trigonal Br6 Cs1 V1 Y1 (#149)
functional: r2SCAN+U+rVV10 shifted to the HSE06 gap
real part of the refractive index at 589 nm with the electric field perpendicular to c: 1.77
refractive index for 589 nm light polarised parallel to the c-axis: 1.76

triclinic C10H32CoN6O16S2 (#2)
functional: r2SCAN+U+rVV10 shifted to the HSE06 gap
refractive index at 589 nm in a direction 35° from the b axis: 1.51
refractive index n at 7° from [100] (λ = 589 nm): 1.70
refractive index at 589 nm at 40° to the c axis: 1.73

Cu2TiS3 (Cc)
functional: r2SCAN shifted to the HSE06 gap
refractive index at 589 nm at 17° to the c axis: 4.35
n (E ∥ b, λ = 589 nm): 4.68
refractive index n at 36° from [100] (λ = 589 nm): 5.28

monoclinic Cs1 Hg2 Pb2 Rb3 (#6)
functional: r2SCAN shifted to the HSE06 gap+SOC
n (E ∥ b, λ = 589 nm): 2.94
refractive index n at 51° from [100] (λ = 589 nm): 3.47
refractive index at 589 nm at 34° to the c axis: 2.22

Ag5BiTe4 (Pmmn)
functional: r2SCAN+rVV10 shifted to the HSE06 gap
index of refraction along a at a wavelength of 589 nm: 5.11
n (E ∥ b, λ = 589 nm): 4.96
refractive index for 589 nm light polarised parallel to the c-axis: 4.45

monoclinic Ca2 Na3 Se6 Ta1 (#12)
functional: r2SCAN+rVV10 shifted to the HSE06 gap
589 nm index of refraction with vibration direction nearly normal to (001): 3.41
n (E ∥ b, λ = 589 nm): 3.54
refractive index n at 10° from [100] (λ = 589 nm): 3.70

monoclinic Al1 F3 H6 N2 (#12)
functional: r2SCAN+rVV10 shifted to the HSE06 gap
refractive index at 589 nm at 61° to the c axis: 1.45
n (E ∥ b, λ = 589 nm): 1.47
refractive index n at 18° from [100] (λ = 589 nm): 1.47

orthorhombic Ba6 Mn5 O16 (#64)
functional: r2SCAN+U shifted to the HSE06 gap
index of refraction along a at a wavelength of 589 nm: 2.19
n (E ∥ b, λ = 589 nm): 2.28
refractive index for 589 nm light polarised parallel to the c-axis: 2.28